{"formula": "orthorhombic Y3AgIn", "sg": "Cmcm, #63", "xc": "DFT (r2SCAN)", "Y 4d PDOS per atom integrated over occupied states": 2.0, "occupied Y 4d band centre relative to E_F [eV]": -1.58, "Ag 4d PDOS per atom integrated over occupied states": 9.8, "occupied Ag 4d band centre relative to E_F [eV]": -5.02, "In 5s PDOS per atom integrated over occupied states": 1.2, "occupied In 5s band centre relative to E_F [eV]": -5.85}
{"formula": "orthorhombic Ag5ZnGa2", "sg": "Immm, #71", "xc": "DFT (r2SCAN)", "Ga 4p PDOS per atom integrated over occupied states": 2.4, "occupied Ga 4p band centre relative to E_F [eV]": -3.39}
{"formula": "type-I clathrate Ba4Ga3Si20", "xc": "DFT (r2SCAN)", "Ba 5p PDOS per atom integrated over occupied states": 6.0, "occupied Ba 5p band centre relative to E_F [eV]": -14.74, "Ga 4s PDOS per atom integrated over occupied states": 1.1, "occupied Ga 4s band centre relative to E_F [eV]": -7.94, "Ga 4p PDOS per atom integrated over occupied states": 2.3, "occupied Ga 4p band centre relative to E_F [eV]": -4.52}
{"formula": "AuAlTe2", "sg": "P42/m", "xc": "r2SCAN+rVV10", "Au 5d PDOS per atom integrated over occupied states": 9.8, "Au 5d-band center vs. VBM (occupied states) [eV]": -2.65, "Al 3p PDOS per atom integrated over occupied states": 1.8, "Te 5s PDOS per atom integrated over occupied states": 1.7, "Te 5s-band center vs. VBM (occupied states) [eV]": -10.47, "Te 5p PDOS per atom integrated over occupied states": 4.3}
{"formula": "orthorhombic CaSc3S4", "sg": "Cmmm, #65", "xc": "DFT (r2SCAN)", "Sc 3d PDOS per atom integrated over occupied states": 1.9, "S 3p PDOS per atom integrated over occupied states": 4.9, "occupied S 3p band centre relative to E_F [eV]": -5.37}
{"formula": "tetragonal Sc4IrZn3", "sg": "P4/mmm, #123", "xc": "DFT (r2SCAN)", "Sc 3d PDOS per atom integrated over occupied states": 2.1, "occupied Sc 3d band centre relative to E_F [eV]": -1.94, "Ir 5d PDOS per atom integrated over occupied states": 8.1, "occupied Ir 5d band centre relative to E_F [eV]": -3.11, "Zn 3d PDOS per atom integrated over occupied states": 9.9, "occupied Zn 3d band centre relative to E_F [eV]": -7.27}
{"formula": "trigonal Ta3NbC2As2", "sg": "P3m1, #156", "xc": "DFT (r2SCAN)", "As 4s PDOS per atom integrated over occupied states": 1.5, "occupied As 4s band centre relative to E_F [eV]": -12.31, "As 4p PDOS per atom integrated over occupied states": 3.7, "occupied As 4p band centre relative to E_F [eV]": -4.36}
{"formula": "tetragonal FeNiGe4", "sg": "I4/mcm, #140", "xc": "DFT (r2SCAN)", "Fe 3d PDOS per atom integrated over occupied states": 6.9, "occupied Fe 3d band centre relative to E_F [eV]": -2.41, "Ni 3d PDOS per atom integrated over occupied states": 8.9, "occupied Ni 3d band centre relative to E_F [eV]": -2.41, "Ge 4s PDOS per atom integrated over occupied states": 1.5, "occupied Ge 4s band centre relative to E_F [eV]": -8.72}
{"formula": "tetragonal Zr3Cu2Zn", "sg": "P4/mmm, #123", "xc": "DFT (r2SCAN)", "Zr 4d PDOS per atom integrated over occupied states": 3.3, "occupied Zr 4d band centre relative to E_F [eV]": -1.85, "Cu 3d PDOS per atom integrated over occupied states": 9.6, "occupied Cu 3d band centre relative to E_F [eV]": -3.33, "Zn 3d PDOS per atom integrated over occupied states": 9.9, "occupied Zn 3d band centre relative to E_F [eV]": -7.25}
{"formula": "orthorhombic ScAgGe", "sg": "Pnma, #62", "xc": "DFT (r2SCAN)", "Sc 3d PDOS per atom integrated over occupied states": 1.8, "occupied Sc 3d band centre relative to E_F [eV]": -2.26, "Ag 4d PDOS per atom integrated over occupied states": 9.7, "occupied Ag 4d band centre relative to E_F [eV]": -5.73, "Ge 4s PDOS per atom integrated over occupied states": 1.5, "occupied Ge 4s band centre relative to E_F [eV]": -9.21}
{"formula": "Na5CeO4", "sg": "C2/m", "xc": "r2SCAN+U", "Ce 5d PDOS per atom integrated over occupied states": 1.6, "occupied Ce 5d band centre relative to E_F [eV]": -4.15, "Ce 4f PDOS per atom integrated over occupied states": 0.9, "occupied Ce 4f band centre relative to E_F [eV]": -2.85, "O 2p PDOS per atom integrated over occupied states": 5.0, "occupied O 2p band centre relative to E_F [eV]": -3.32}
{"formula": "Nb3P2", "sg": "Pnma", "xc": "DFT (r2SCAN)", "Nb 4d PDOS per atom integrated over occupied states": 4.4, "occupied Nb 4d band centre relative to E_F [eV]": -2.96, "P 3p PDOS per atom integrated over occupied states": 3.5, "occupied P 3p band centre relative to E_F [eV]": -4.76}
{"formula": "C7H10N2", "sg": "P21/c", "xc": "r2SCAN+rVV10", "C 2p PDOS per atom integrated over occupied states": 2.8, "C 2p-band center vs. VBM (occupied states) [eV]": -5.31, "H 1s PDOS per atom integrated over occupied states": 0.6, "H 1s-band center vs. VBM (occupied states) [eV]": -6.47, "N 2p PDOS per atom integrated over occupied states": 4.1, "N 2p-band center vs. VBM (occupied states) [eV]": -5.80}
{"formula": "V2GaSn2", "sg": "Cmce", "xc": "DFT (r2SCAN)", "V 3d PDOS per atom integrated over occupied states": 4.0, "occupied V 3d band centre relative to E_F [eV]": -1.74, "Ga 4s PDOS per atom integrated over occupied states": 1.2, "occupied Ga 4s band centre relative to E_F [eV]": -6.80, "Ga 4p PDOS per atom integrated over occupied states": 2.2, "occupied Ga 4p band centre relative to E_F [eV]": -3.98}
{"formula": "tetragonal Ga4GeSb2Te", "sg": "I-42m, #121", "xc": "r2SCAN+rVV10", "Ga 4s PDOS per atom integrated over occupied states": 1.1, "Ga 4s-band center vs. VBM (occupied states) [eV]": -6.86, "Ga 4p PDOS per atom integrated over occupied states": 2.0, "Ge 4s PDOS per atom integrated over occupied states": 1.2, "Ge 4s-band center vs. VBM (occupied states) [eV]": -8.81, "Ge 4p PDOS per atom integrated over occupied states": 2.9}
{"formula": "C12H10Cl2N2O2", "sg": "P-1", "xc": "r2SCAN+rVV10", "C 2p PDOS per atom integrated over occupied states": 2.7, "C 2p-band center vs. VBM (occupied states) [eV]": -5.07, "H 1s PDOS per atom integrated over occupied states": 0.7, "H 1s-band center vs. VBM (occupied states) [eV]": -5.37, "O 2p PDOS per atom integrated over occupied states": 4.4, "O 2p-band center vs. VBM (occupied states) [eV]": -4.23}